DFT results

The reaction O-H* + O-Nb(OEt)4* → (O)2Nb(OEt)3* + EtOH (later ligand exchange; following O-H* + Nb(OEt)5 → O-Nb(OEt)4* + EtOH; the grafted Nb is bonded to one O and one OH of the surface) on SiO2 (amorphous, OH coverage 4.1 nm⁻²) (cell area 1.45 nm²) was studied in HSE06-D3(BJ)//r2SCAN+rVV10 with a ωB97M-V cluster correction (remark: r2SCAN+rVV10 missed its lab check on barriers; one patch of a glass that a learned potential made), where its activation energy equals 0.41 eV, its reverse barrier from the adsorbed products equals 1.02 eV and its overall activation energy (maximum energy increase from any state to any later state, including desorption) equals 1.42 eV.